Calculated properties

Q: What does PET-OMat-S (machine-learned potential) give for beta-Si3N4 (P63/m) (-1% biaxial strain in the (0001) plane)?
A: The energy relative to the unstrained cell is 3.549 meV/atom and the mean in-plane stress, positive in tension is -5.407 GPa.